Simulation summary

## C2H6O2N4 in No. 14
r²SCAN+rVV10 results
formation energy per atom: -0.35 eV atom⁻¹

## Ti5CoZn4 in No. 123
DFT (r2SCAN) results
formation energy per atom: -0.26 eV atom⁻¹

## CsTlY2S4 in No. 187
r²SCAN+rVV10 results
formation energy per atom: -1.96 eV atom⁻¹

## RbLaSi(CN2)4 in No. 82
DFT (r2SCAN) results
formation energy per atom: -0.61 eV atom⁻¹